Calculated properties

Compound; Space group; Functional; Magnetic moment [μB/atom]
PdTiTe2 (palladium titanium telluride); P2_1/c; r²SCAN+rVV10; 0.00